Computed values

An O atom (bonded to 2 In and 1 Zn; 3.05 Å from the defect) at interstitial H (charge -1; as H on metal; nearest metals Ga at 1.6 Å, Ga at 2.3 Å, In at 2.5 Å, Ga at 3.0 Å and Ga at 3.2 Å) in non-crystalline InGaZnO4 formed by cooling at 270 kelvin per picosecond was studied in HSE06 on r2SCAN geometries (remark: such values missed their lab check; a learned potential made the glass; usually not the lowest form at this charge), where its ¹⁷O quadrupolar coupling constant C_Q equals 6.15 MHz.